Calculated properties

* ZnIn$_2$S$_2$Se$_2$ (P1), chlorine replacing sulfur (ClS) (site 2 of 2), on 1 of 10 sublattice sites: SevenNet-0 (machine-learned potential) energy of substitution -0.6 eV
* Ni$_3$Bi$_2$Se$_2$ (I2$_1$3), sulfur replacing selenium (SSe), on 1 of 8 sublattice sites: GGA-PBEsol energy of substitution -0.4 eV
* C11b Ti$_2$Pd, aluminum replacing titanium (AlTi), on 1 of 18 sublattice sites: GGA-PBEsol energy of substitution -0.4 eV
* GdAgCu$_4$ (F$\bar{4}$3m), lithium replacing copper (LiCu), on 1 of 16 sublattice sites: SevenNet-0 (machine-learned potential) energy of substitution 0.1 eV
* In$_2$Al$_2$BAs$_5$ (R3m), germanium replacing indium (GeIn) (site 2 of 2), on 1 of 8 sublattice sites: HSE (remark: doubtful: it includes the strain energy of another functional's geometry) energy of substitution 1.0 eV
* barium titanate (C222$_1$), hafnium replacing barium (HfBa) (site 1 of 2), on 1 of 6 sublattice sites: SevenNet-0+D3(BJ) (machine-learned potential) energy of substitution 1.5 eV
* WNi$_9$Sn$_2$ (P4/mmm), cadmium replacing tin (CdSn), on 1 of 8 sublattice sites: BEEF-vdW (remark: doubtful: it includes the strain energy of another functional's geometry) energy of substitution 0.6 eV
* K2TaNbO6 (Cm), Mo substituting for Ta, 1 in 4: r2SCAN+D3(BJ)-ATM energy of substitution 4.0 eV
* indium sulfide (I4$_1$/amd), selenium replacing sulfur (SeS) (site 1 of 3), on 1 of 24 sublattice sites: DFT-LDA (remark: doubtful: it includes the strain energy of another functional's geometry) energy of substitution 0.5 eV
* MnFeCo$_3$Ni$_3$ (Pmmm), vanadium replacing manganese, on 1 of 4 sublattice sites: DFT-LDA (remark: doubtful: it includes the strain energy of another functional's geometry) energy of substitution -1.7 eV
* La$_5$InTe$_4$ (I4/m), sulfur replacing tellurium (STe), on 1 of 16 sublattice sites: HSE (remark: doubtful: it includes the strain energy of another functional's geometry) energy of substitution -0.6 eV
* L12 Ni$_3$Sn, lutetium replacing tin (LuSn), on 1 of 8 sublattice sites: optB88-vdW (remark: doubtful: it includes the strain energy of another functional's geometry) energy of substitution -1.4 eV
* monoclinic indium vanadate (C2/m), carbon replacing oxygen ($\mathrm{C_{O}}$) (site 4 of 5), on 1 of 16 sublattice sites: HSE energy of substitution 7.4 eV
* Sc$_3$GaAl$_2$N$_6$ (P3m1), oxygen replacing nitrogen (ON) (site 6 of 6), on 1 of 18 sublattice sites: BEEF-vdW (remark: doubtful: it includes the strain energy of another functional's geometry) energy of substitution -1.2 eV
* CdSnZnO3 (P21/m), Li substituting for Zn, 1 in 4: HSE06+D3(BJ) (remark: doubtful: it includes the strain energy of another functional's geometry) energy of substitution -0.1 eV
* CsMnTe2 (P-1), Cd substituting for Mn, 1 in 8: r²SCAN energy of substitution 0.7 eV
* Ba2AgZn3In4 (C222), Ga substituting for In (site 2 of 3), 1 in 12: PET-MAD-S 1.6 (machine-learned potential) energy of substitution 0.2 eV
* Ta5C2N3 (Cm), Zr substituting for Ta (site 5 of 5), 1 in 15: r²SCAN energy of substitution 0.3 eV
* LaCu$_4$Ga (F$\bar{4}$3m), zinc replacing copper (ZnCu), on 1 of 16 sublattice sites: HSE (remark: doubtful: it includes the strain energy of another functional's geometry) energy of substitution 0.3 eV
* MnPd3Al4 (P4/mmm), Re substituting for Mn, 1 in 4: BEEF-vdW (remark: doubtful: it includes the strain energy of another functional's geometry) energy of substitution 0.1 eV
* copper(I) tetracyanoborate (P$\bar{4}$3m), cadmium replacing copper (CdCu), on 1 of 4 sublattice sites: GGA-PBEsol energy of substitution 2.3 eV
* ZnTa2N4 (I41/amd), Ga substituting for Zn, 1 in 4: r²SCAN energy of substitution -0.4 eV
* full-Heusler MgPd$_2$Sb, tin replacing antimony (SnSb), on 1 of 8 sublattice sites: optB88-vdW (remark: doubtful: it includes the strain energy of another functional's geometry) energy of substitution -0.3 eV
* In$_3$AlP$_2$As$_2$ (P3m1), silicon replacing arsenic (SiAs) (next to 4 In), on 1 of 8 sublattice sites: PET-OMAD-S (machine-learned potential) energy of substitution 1.3 eV